{"formula": "In2S3", "sg": "R-3c", "case": "Cd substituting for In, 25% Cd", "xc": "DFT-LDA", "a-axis lattice constant [Å]": 6.517, "cell length c [Å]": 17.53, "average distance from the impurity site to the 6 nearest atoms [Å]": 2.631, "change in average atomic volume [%]": 0.083}
{"formula": "chalcopyrite CGSe(110) surface", "sg": "I-42d, No. 122", "case": "8.0 Å thick film", "xc": "HSE06 hybrid DFT", "conduction band minimum below the vacuum level [eV]": 3.9, "lab value": "CuGaSe2 (I-42d): electron affinity = 4 eV"}
{"formula": "TiTaC2", "sg": "P4/mmm, No. 123", "xc": "DFT (PBE)", "a-axis lattice constant [Å]": 3.123, "cell length c [Å]": 4.400}
{"formula": "SnCdTe2", "sg": "R-3m, No. 166", "case": "neutral vacant Te site (Va_Te), 28-atom supercell, elemental reference states", "xc": "PET-MAD-S 1.6 (machine-learned potential)", "formation energy E_f [eV]": 1.7}
{"formula": "NaYPd10", "sg": "P6/mmm, No. 191", "case": "neutral vacant Pd site (Va_Pd) (8-fold site), supercell of 36 atoms", "xc": "DFT (PBEsol)", "average outward displacement of the defect's nearest neighbors [Å]": -0.099, "maximum atomic displacement in the host lattice [Å]": 0.176}
{"formula": "BaNCSCl(010) surface", "sg": "P2_1/m, No. 11", "case": "9.1 Å thick film", "xc": "DFT (PBEsol)", "average nearest-neighbor distance [Å]": 1.951, "separation of the film's two opposite outermost atomic planes [Å]": 7.579, "min. internuclear distance [Å]": 1.184}
{"formula": "MgAg2SiTe4", "sg": "C2, No. 5", "xc": "r2SCAN+D3(BJ)", "calculated VBM–CBM gap [eV]": 1.3}
{"formula": "spinel zinc indate", "xc": "PET-OMat-S (machine-learned potential)", "V/N [Å3/atom]": 13}